{"formula": "NaTiSe2", "sg": "C2/c", "xc": "LAK", "calculated energy band gap [eV]": 0.5}
{"formula": "Cu2SiSe2Te", "sg": "Imm2", "xc": "r²SCAN", "atomic volume [Å3/atom]": 22}
{"formula": "CS14", "sg": "R-3m, No. 166", "case": "at 1.5 GPa", "xc": "HSE06+D3(BJ)", "remark": "without LO-TO splitting", "ω_max(Γ) [cm⁻¹]": 1562}
{"formula": "ScGeSbS4", "sg": "R3m", "case": "on the lattice of ScGeSbSe4", "xc": "r²SCAN+rVV10", "calculated lowest direct bandgap [eV]": 0.692}